DFT results

When V_{Zr}[0] in MgZrInC (P-6m2) (32-atom host supercell, chemical potentials taken from the elemental phases) is calculated with rev-vdW-DF2 (remark: doubtful: it includes the strain energy of another functional's geometry), the formation energy E_f is 5.55 eV.
When a neutral Na vacancy in O3-type NaCrS2 (R-3m) (28-atom cell, from the pure elements) is calculated with GGA-PBEsol, the formation energy E_f is 2.07 eV.
We ran LDA on Li_{i}[0] in orthorhombic palladium diselenide (24-atom cell, Se-rich growth conditions) (remark: doubtful: it includes the strain energy of another functional's geometry) and found that its formation energy E_f is -0.77 eV.
When a neutral Cl vacancy in Cu3TeS3Cl (R3m) (32-atom cell, from the pure elements) is calculated with PET-OMat-S (machine-learned potential), the formation energy E_f is 1.85 eV.
We ran GGA-PBE on V_{O}[0] in ordered Mg0.5Zn0.5O (R-3m) (28-atom host supercell, chemical potentials taken from the elemental phases) and found that its formation energy E_f is 4.87 eV.
We ran GGA-PBE on Zr_{Hf}[0] in ordered Hf0.5Zr0.5O2 (P-4m2) (24-atom host supercell, chemical potentials taken from the elemental phases) (remark: doubtful) and found that its formation energy E_f is 0.27 eV.
When Ti_{Si}[0] in calcium titanium silicate (CaTiSiO5) (C2/c) (32-atom host supercell, chemical potentials taken from the elemental phases) is calculated with r²SCAN (remark: doubtful: it includes the strain energy of another functional's geometry), the formation energy E_f is -0.11 eV.
When V_{Bi}[0] (site 2 of 2) in PbBi2ZrO6 (R3) (30-atom host supercell, chemical potentials taken from the elemental phases) is calculated with LDA, the formation energy E_f is 3.34 eV.
We ran MACE-MPA-0 (machine-learned potential) on a neutral Ti vacancy in HfTiSi4 (Amm2) (30-atom cell, from the pure elements) and found that its formation energy E_f is 3.29 eV.
We ran MACE-MPA-0 (machine-learned potential) on V_{Ga}[0] in GaNbC2 (P63mc) (32-atom host supercell, chemical potentials taken from the elemental phases) and found that its formation energy E_f is 1.92 eV.
When As_{i}[0] in ordered Ga0.8Al0.2As (Cm) (30-atom host supercell, chemical potentials taken from the elemental phases) is calculated with SevenNet-l3i5 (machine-learned potential), the formation energy E_f is 2.42 eV.
We ran GGA-PBEsol on V_{N}[0] in Hf2TiCN2 (P-3m1) (24-atom host supercell, chemical potentials taken from the elemental phases) and found that its formation energy E_f is 3.21 eV.
We ran SevenNet-l3i5+D3(BJ) (machine-learned potential) on a neutral Ga-on-Sc antisite in Sc2Ga2SiO8 (C2/m) (39-atom cell, from the pure elements) and found that its formation energy E_f is 3.76 eV.
When Al_{Ga}[0] (site 2 of 2) in InGa2AlO6 (R3) (40-atom host supercell, chemical potentials taken from the elemental phases) is calculated with revPBE+D3(BJ) (remark: doubtful: it includes the strain energy of another functional's geometry), the formation energy E_f is -2.98 eV.
When V_{Zr}[0] in ZrSiO (P4/nmm) (24-atom host supercell, chemical potentials taken from the elemental phases) is calculated with MACE-MPA-0 (machine-learned potential), the formation energy E_f is 3.30 eV.
When V_{Cd}[0] (site 1 of 2) in BaSrCd4P4 (C2/m) (30-atom host supercell, chemical potentials taken from the elemental phases) is calculated with GGA-PBEsol, the formation energy E_f is 2.31 eV.
When V_{Al}[0] (site 2 of 4) in ordered AlAs0.75Sb0.25 (Cm) (biaxial ε∥ = +1.2%, (10-10) plane in the ordered lattice's basis, cell size 32 atoms, μi at pure-element values) is calculated with GGA-PBEsol (remark: doubtful), the formation energy E_f is 3.44 eV.
When V_{S}[0] (next to 3 Mo) in MoNbS2Se2 (P3m1) (24-atom host supercell, chemical potentials taken from the elemental phases) is calculated with r2SCAN+D3(BJ)-ATM, the formation energy E_f is 3.64 eV.
When V_{Al}[0] (next to 1 As and 3 P) in ordered AlP0.5As0.5 (R3m) (52-atom supercell under +1.2% (0001) biaxial strain ({111} of the parent cubic lattice), pure-element chemical potentials) is calculated with GGA-PBE (remark: doubtful: it includes the strain energy of another functional's geometry), the formation energy E_f is 4.61 eV.
We ran GGA-PBEsol on a neutral Si vacancy (site 3 of 3) in Ge3Si (Cm) (36-atom cell, Si-rich) (remark: doubtful: it includes the strain energy of another functional's geometry) and found that its formation energy E_f is 2.80 eV.
We ran LDA on a neutral Ta vacancy (next to 9 Ge and 1 Si) in Ta3Ge5Si (C2) (27-atom cell, from the pure elements) (remark: doubtful: it includes the strain energy of another functional's geometry) and found that its formation energy E_f is 2.65 eV.
When Na_{Li}[0] in NaLiNb2O6 (R3) (40-atom host supercell, chemical potentials taken from the elemental phases) is calculated with r²SCAN (remark: doubtful: it includes the strain energy of another functional's geometry), the formation energy E_f is 0.40 eV.
When a neutral Cd vacancy (next to 4 Te) in Cd3SeTe2 (P3m1) (24-atom cell, from the pure elements) is calculated with GGA-PBE, the formation energy E_f is 2.47 eV.
When Ge_{i}[0] in Mg2TiGeO6 (R3) (40-atom host supercell, chemical potentials taken from the elemental phases) is calculated with GGA-PBEsol, the formation energy E_f is 5.08 eV.
We ran rSCAN on a neutral O vacancy (site 1 of 2) in NbO2 (I41/a) (24-atom cell, O-rich) (remark: doubtful: it includes the strain energy of another functional's geometry) and found that its formation energy E_f is 6.28 eV.
We ran GGA-PBEsol on Cu_{i}[0] in Ba2ZrTiO6 (Cm) (30-atom host supercell, chemical potentials taken from the elemental phases) (remark: doubtful) and found that its formation energy E_f is 4.51 eV.
When V_{Ni}[0] in CoNiSi4 (R-3m) (24-atom host supercell, chemical potentials taken from the elemental phases) is calculated with GGA-PBE, the formation energy E_f is 2.67 eV.
We ran GGA-PBEsol on Ga_{i}[0] in ordered GaTe0.25Se0.75 (P3m1) (32-atom host supercell, chemical potentials taken from the elemental phases) (remark: doubtful: it includes the strain energy of another functional's geometry) and found that its formation energy E_f is 1.31 eV.
When Au_{Pt}[0] in L12 PtAu3 (32-atom cell, Pt-rich growth conditions) is calculated with r²SCAN (remark: doubtful), the formation energy E_f is -0.38 eV.
We ran PBE+D3(BJ) on a neutral Cd vacancy in Na2CdPb (F-43m) (32-atom cell, from the pure elements) (remark: doubtful: it includes the strain energy of another functional's geometry) and found that its formation energy E_f is 0.94 eV.
When V_{Cu}[0] (site 2 of 3) in eta2-AlCu (30-atom cell, Cu-rich growth conditions) is calculated with GGA-PBEsol (remark: doubtful: it includes the strain energy of another functional's geometry), the formation energy E_f is 1.09 eV.
When V_{Ta}[0] in Hf2TaC3 (I4/mmm) (30-atom host supercell, chemical potentials taken from the elemental phases) is calculated with SevenNet-l3i5 (machine-learned potential), the formation energy E_f is 5.76 eV.